Calculated properties

HISS run on beta-Si3N4 in P63/m, Sb on N's site, on the N site with 3 Si neighbours at a mean 1.74 Å, net spin 0 μB at charge -2 and 1 μB at charge -3 (remark: it has rearranged away from the named sites; one charge is never the lowest (negative U); this method missed its lab check) finished: (-2/-3) thermodynamic transition level above the valence band edge = 6.04 eV, (-2/-3) thermodynamic transition level below the conduction band edge = 0.58 eV
r2SCAN with HSE06 band edges + a hydrogenic model with r2SCAN's band mass run on cubic TiSrO3 in Pm-3m, Mg_{i} defect (remark: a lower state may be missing; the host's gap is unsure) finished: (+2/+1) thermodynamic transition level above the valence band edge = 3.33 eV, (+2/+1) thermodynamic transition level below the conduction band edge = 0.00 eV, (+1/0) thermodynamic transition level above the valence band edge = 3.33 eV, (+1/0) thermodynamic transition level below the conduction band edge = 0.00 eV
HISS run on monoclinic HfO2 in P21/c, Os_{Hf} defect, spin magnetic moments of 0 and 1 μB in charge states -2 and -3, respectively (remark: one charge is never the lowest (negative U); this method missed its lab check) finished: (-2/-3) thermodynamic transition level above the valence band edge = 5.90 eV, (-2/-3) thermodynamic transition level below the conduction band edge = 0.68 eV
DD-PBE0 on r2SCAN geometries run on an extra In atom in amorphous SiOCN with 11% H, mean over cells' lowest sites (remark: not checked against measurements; the glass is a bond-switching model) finished: (+1/0) thermodynamic transition level above the valence band edge = 4.74 eV
DD-r2SCAN run on cubic C in Fd-3m, F_{C} defect, spin magnetic moments of 1 and 0 μB in charge states +2 and +1, respectively (remark: may be a broken-symmetry spin state) finished: (+2/+1) thermodynamic transition level above the valence band edge = 0.20 eV, (+2/+1) thermodynamic transition level below the conduction band edge = 5.38 eV
r2SCAN+rVV10 with HSE06 band edges run on molybdenite (MoS2) in P63/mmc, Cl_{S} defect (remark: a charge may not be stable; this method missed its lab check) finished: (0/-1) thermodynamic transition level above the valence band edge = 1.42 eV, (0/-1) thermodynamic transition level below the conduction band edge = 0.05 eV
DD-RSH-CAM run on yttrium aluminum garnet (Al5Y3O12), As_{i} defect (remark: a lower state may be missing; an unsure finite-size correction; the host's gap may be too wide; this method missed its lab check) finished: (+5/+3) thermodynamic transition level above the valence band edge = 2.88 eV, (+5/+3) thermodynamic transition level below the conduction band edge = 5.21 eV
r2SCAN run on alpha-quartz SiO2 in P3221, interstitial Pt, in its lowest form at each charge (remark: not checked against measurements) finished: (+1/0) thermodynamic transition level above the valence band edge = 2.61 eV, rate of change with pressure of ET − EV for the (+1/0) level = 39 meV/GPa, pressure coefficient of the depth of the (+1/0) charge transition level below the conduction band edge = 54 meV/GPa
DD-r2SCAN run on InGaZnO4 in P2/m, Li on Zn's site next to a vacancy of O, with its cations ordered, on the O site with 3 In + 1 Zn neighbours at a mean 2.12 Å, net spin 0 μB at charge +1 and 1 μB at charge 0, in a metastable form at charge +1 (remark: one charge is never the lowest (negative U)) finished: (+1/0) thermodynamic transition level above the valence band edge = 3.45 eV, (+1/0) thermodynamic transition level below the conduction band edge = 0.63 eV
DD-RSH-CAM run on CuAu-ordered Ga0.5Al0.5As, Ge_{As} defect, ordered phase of the alloy (remark: may be too deep; this method missed its lab check) finished: (0/-1) thermodynamic transition level above the valence band edge = 0.36 eV, (0/-1) thermodynamic transition level below the conduction band edge = 1.68 eV
DD-RSH-CAM + a hydrogenic model with r2SCAN's band mass run on α-GeTe in R3m, N_{i} defect (remark: a lower state may be missing; spin-orbit coupling matters here, and is left out; this method missed its lab check) finished: (0/-1) thermodynamic transition level above the valence band edge = 0.00 eV, (0/-1) thermodynamic transition level below the conduction band edge = 0.55 eV
r2SCAN run on β-Ga2O3, Li_{Ga} defect, at the Ga site with 4 O neighbors (average distance 1.84 Å), spin moment 2 μB in the 0 charge state and 1 μB in the -1 charge state (remark: this method missed its lab check) finished: (0/-1) thermodynamic transition level above the valence band edge = 0.61 eV, (0/-1) thermodynamic transition level below the conduction band edge = 2.41 eV
DD-RSH-CAM run on 2H-WSe2 in P63/mmc, Ge on Se's site finished: (0/-1) thermodynamic transition level above the valence band edge = 0.50 eV, (0/-1) thermodynamic transition level below the conduction band edge = 1.01 eV, (-1/-2) thermodynamic transition level above the valence band edge = 1.11 eV, (-1/-2) thermodynamic transition level below the conduction band edge = 0.40 eV
r2SCAN run on Si, Au_{Si}–In_{Si} center, spin magnetic moments of 2 and 1 μB in charge states 0 and -1, respectively (remark: the spin is unsure; this method missed its lab check) finished: (0/-1) thermodynamic transition level above the valence band edge = 0.48 eV, (0/-1) thermodynamic transition level below the conduction band edge = 0.29 eV
r2SCAN with HSE06 band edges run on tetragonal BaTiO3 in P4mm, interstitial Cr (remark: the perfect host is probably unstable at 0 K; a lower state may be missing; less sure for a partly filled d or f shell; the host's gap is unsure) finished: (+3/+2) thermodynamic transition level above the valence band edge = 1.56 eV, (+3/+2) thermodynamic transition level below the conduction band edge = 1.75 eV
HISS run on ZnO, Vac_{O} defect, spin magnetic moments of 1 and 0 μB in charge states +1 and 0, respectively (remark: one charge is never the lowest (negative U); this method missed its lab check) finished: (+1/0) thermodynamic transition level above the valence band edge = 2.05 eV, (+1/0) thermodynamic transition level below the conduction band edge = 1.41 eV
HSE06 run on monoclinic ordered In0.125Al0.875N in Cm, Mo_{Al} defect, ordered alloy, Wyckoff position 4b, coordinated by 4 N at an average distance of 1.90 Å (remark: less sure for a partly filled d or f shell; the host's gap may be too narrow) finished: (0/-1) thermodynamic transition level above the valence band edge = 4.11 eV, (0/-1) thermodynamic transition level below the conduction band edge = 0.44 eV
r2SCAN with HSE06 band edges run on cubic Y2O3 in Ia-3, interstitial Si (remark: a lower state may be missing; an unsure finite-size correction; the host's gap may be too narrow) finished: (+4/+2) thermodynamic transition level above the valence band edge = 3.38 eV, (+4/+2) thermodynamic transition level below the conduction band edge = 2.27 eV
r2SCAN with HSE06 band edges run on HfZrO4 in Cmmm, Pb on Hf's site (remark: spin-orbit coupling matters here, and is left out; the host's gap may be too narrow) finished: (0/-2) thermodynamic transition level above the valence band edge = 2.81 eV, (0/-2) thermodynamic transition level below the conduction band edge = 2.49 eV
r2SCAN+rVV10 run on Co interstitial impurity inside a free-standing trigonal-prismatic (2H) MoTe2 monolayer (remark: such values missed their lab check) finished: (0/-1) thermodynamic transition level above the valence band edge = 0.93 eV, (0/-1) thermodynamic transition level below the conduction band edge = 0.24 eV, (0/-1) transition level referenced to vacuum = -4.15 eV
G₀W₀@r2SCAN + r2SCAN relaxation energies run on GaN, B_{i} defect (remark: a lower state may be missing; a charge may not be stable; the host's gap may be too narrow; not converged with the cell's size; not checked against measurements) finished: (0/-1) thermodynamic transition level above the valence band edge = 3.28 eV
HSE06 run on Pb2ZrTiO6 in R3m, P on O's site, on the 9b site with 1 Zr + 1 Ti + 1 Pb neighbours at a mean 2.19 Å (remark: an unsure finite-size correction; the host's gap is unsure; not checked against measurements) finished: (+5/+3) thermodynamic transition level above the valence band edge = 2.13 eV, (+5/+3) thermodynamic transition level below the conduction band edge = 1.80 eV
r2SCAN with HSE06 band edges run on hexagonal La2O3, As_{La} defect (remark: r2SCAN misplaces the host's 4f levels; the host's gap may be too narrow) finished: (+2/0) thermodynamic transition level above the valence band edge = 2.26 eV, (+2/0) thermodynamic transition level below the conduction band edge = 3.02 eV
r2SCAN run on sinoite (Si2N2O), Sn_{Si} defect, spin magnetic moments of 0 and 1 μB in charge states 0 and -1, respectively (remark: one charge is never the lowest (negative U); this method missed its lab check) finished: (0/-1) thermodynamic transition level above the valence band edge = 4.32 eV, (0/-1) thermodynamic transition level below the conduction band edge = 1.31 eV